First-principles data

[r2SCAN meta-GGA] Sc5Hf3N8 in R-3m, Cl substituting for N (next to 2 Hf and 4 Sc), 1 in 16: density of states within about 0.4 eV of the Fermi energy = 0.235 states/eV per atom
[r²SCAN+rVV10] tetragonal Al3La2Pt4Si in #115, Au incorporated on the Pt sublattice (site 1 of 3), sublattice concentration 1/16: density of states within about 0.4 eV of the Fermi energy = 0.551 states/eV per atom
[rMS-RPBEl] Ta7WC4 in Pm: density of states within about 0.4 eV of the Fermi energy = 0.310 states/eV per atom
[optB88-vdW] HfGa2-type Al2Ti: density of states within about 0.4 eV of the Fermi energy = 0.455 states/eV per atom